Calculated properties

Q: What does DFT (PBE) give for Cu?
A: The density of states N(E) averaged over approximately E_F ± 0.4 eV is 0.312 states/eV per atom.

Task: estimate the GW (G₀W₀@PBE) result for antifluorite Be2C.
Answer: computed electronic band gap 1.97 eV